First-principles data

* Hf₃SnO₈ in P4̄m2: HSE06@PBE calculated min. direct gap 4.277 eV
* BaMgSe₂ in R3̄m, under 4 GPa: PBE lattice constant a 4.197 Å, unit-cell edge length c 20.71 Å, volumetric mass density 5.038 g/cc, average nearest-neighbor distance ⟨d_NN⟩ 2.891 Å, shortest Ba nearest-neighbour distance 3.181 Å, longest Ba–X distance (X = first-shell neighbor) 3.181 Å